Simulation summary

| Formula | System | Functional | Remark | Bader charge of Ti (with the core hole, counting its charge) [e] |
|---|---|---|---|---|
| clean anatase TiO2(101) | surface Ti atom (bonded to 5 O, and to Cl of the adsorbate; 0.8 Å below the adsorbate-free surface's top heavy atom; one of 3 alike) beside intact adsorbed ZrCl4, adsorbed at an areal density of 0.86/nm² | r2SCAN on r2SCAN+rVV10 geometries | less sure, as electrons probably drifted into a level that the hole pulls down | 2.05 |